| compound | symmetry | method | result | observed |
|---|---|---|---|---|
| Hf7TiO16 | P1 | DFT-HSE06 | density 9.73 g/cm³; decomposition energy (negative if stable) 46 meV per atom | - |
| hexagonal Ni$_{20}$P$_{13}$Zr$_6$ | P-6 | DFT-r2SCAN | density 7.31 g/cm³; decomposition energy (negative if stable) -36 meV per atom; cohesive energy 5.33 eV/atom; N(E$_F$) 0.46 per eV per atom | - |
| Rh2O3(II)-type Al$_2$O$_3$ | - | DFT-r2SCAN | density 4.07 g/cm³; decomposition energy (negative if stable) 101 meV per atom; cohesive energy 6.35 eV/atom | Al2O3 (hexagonal close-packed oxygen (corundum), R-3c): density = 3.96 g/cm³; Al2O3 (α, R-3c): cohesive energy = 3052 kJ/mol (0 K, from formation enthalpies) |
| hexagonal GaO$_3$Sc | P6$_3$cm | DFT-r2SCAN | density 4.97 g/cm³; decomposition energy (negative if stable) -1 meV per atom; cohesive energy 6.05 eV/atom | - |
| SrP | P-62m | r²SCAN+rVV10 | density 3.50 g/cm³; decomposition energy (negative if stable) -19 meV per atom; cohesive energy 4.00 eV/atom | - |
| monoclinic CaCrLaMoO$_6$ | Pc | r²SCAN+U | density 5.87 g/cm³; decomposition energy (negative if stable) 19 meV per atom | - |
| La5Ir2 | C2/c | DFT-r2SCAN | density 8.36 g/cm³; decomposition energy (negative if stable) -2 meV per atom; cohesive energy 5.45 eV/atom; N(E$_F$) 1.02 per eV per atom | - |
| YAsTe | Pnma | DFT-r2SCAN | density 6.33 g/cm³; decomposition energy (negative if stable) -13 meV per atom; cohesive energy 4.45 eV/atom | - |
| wurtzite CoO | P6$_3$mc | r²SCAN+U | density 5.21 g/cm³; decomposition energy (negative if stable) -72 meV per atom | CoO (phase not stated): density = 6.45 g/cm³ (cubic) |
| MnIr2Al4 | R-3m | DFT-r2SCAN | density 8.72 g/cm³; decomposition energy (negative if stable) -63 meV per atom; cohesive energy 5.40 eV/atom; N(E$_F$) 0.26 per eV per atom | - |
| triclinic Fe$_{21}$O$_{23}$ | P1 | r²SCAN+U+rVV10 | density 5.62 g/cm³; decomposition energy (negative if stable) 38 meV per atom | - |
| monoclinic AsInTe$_3$ | P2$_1$/m | optB86b-vdW | density 6.37 g/cm³; decomposition energy (negative if stable) 12 meV per atom; N(E$_F$) 0.11 per eV per atom | - |
| Rb2Ba2O3 | R-3m | DFT-r2SCAN | density 4.78 g/cm³; decomposition energy (negative if stable) 32 meV per atom; cohesive energy 4.01 eV/atom | - |
| tetragonal InTi$_2$Zn$_2$ | P4/m | DFT-r2SCAN | density 6.80 g/cm³; decomposition energy (negative if stable) 87 meV per atom; cohesive energy 3.14 eV/atom; N(E$_F$) 0.46 per eV per atom | - |
| Mg4Cu | P4/nbm | DFT-r2SCAN | density 2.55 g/cm³; decomposition energy (negative if stable) 118 meV per atom; cohesive energy 2.09 eV/atom; N(E$_F$) 0.41 per eV per atom | - |
| L-FMg$_2$N | - | DFT-r2SCAN | density 3.10 g/cm³; decomposition energy (negative if stable) 4 meV per atom; cohesive energy 4.29 eV/atom | density = 3.07 g/cm³ (tetragonal, X-ray density, powder X-ray diffraction) |